Simulation summary

amorphous InGaZnO4, O atom (bonded to 1 In, 1 Ga and 1 Zn; 3.99 Å from the defect) at interstitial H (charge +1; as a hydroxyl; nearest metals Zn at 2.3 Å, Zn at 2.5 Å, In at 2.5 Å, In at 2.6 Å and In at 2.8 Å)
functional: LAK on r2SCAN geometries
remark: such values missed their lab check; a learned potential made the glass
oxygen-17 quadrupolar coupling C_Q: 4.22 MHz

hydroxylated α-cristobalite SiO2(101) with 4.9 single silanols per nm², reaction O-Co(C5H5)* + H2O + H2O → O-Co(OH)* + CpH + H2O (co-reactant's ligand exchange; following O-H* + CoCp2 → O-Co(C5H5)* + CpH; the grafted Co is bonded to one O and one OH of the surface), 1.63 nm² surface cell
functional: r2SCAN+rVV10
remark: the reference surface isn't in its lowest form; the reference surface relaxed to a lower form
zero-point correction to E_a from the adsorbed state: -0.10 eV
zero-point energy correction to the transition-state energy relative to the separated reactants: 0.10 eV
zero-point correction to the co-adsorption energy of both molecules before reaction: 0.21 eV
zero-point energy correction to the reaction energy from the separated reactants to the separated products: 0.04 eV